{"formula": "SiGe", "sg": "P63/mmc", "xc": "r2SCAN", "ΔH_f [eV/atom]": 0.47}